Computed values

(1 1 0)-oriented tetragonal Ag₃CuAl₂ surface (space group P4mm), 4.3 Å thick by DFT-LDA (remark: doubtful) → density of states N(E) averaged over approximately EF ± 0.2 eV 0.437 states/eV per atom